Calculated properties

According to r²SCAN on r²SCAN+rVV10 geometries, a free-standing (100) film of 6 cation layers cut from antipolar orthorhombic (Pbca) HfO2 (indexed on a 10.0 × 5.2 × 5.0 Å cell, with 2 H2O taken up on each face per 26 Å² cell) (remark: not checked against measurements) has a ΔE vs. bulk m-phase (P21/c) and free H₂O at 0 K of 6.0 meV per cation and an E(parent bulk) − E(monoclinic P21/c bulk) of 44.1 meV per cation.
At the one-shot HSE06 on r²SCAN+rVV10 orbitals and geometries level, a free-standing (-101) slab of monoclinic (P21/c) ZrO₂ with 8 cation layers (adsorbate density 2 H₂O/35 Å² on each face) (remark: not checked against measurements) shows a ΔE vs. bulk m-phase (P21/c) and free H₂O at 0 K of 35.7 meV per cation.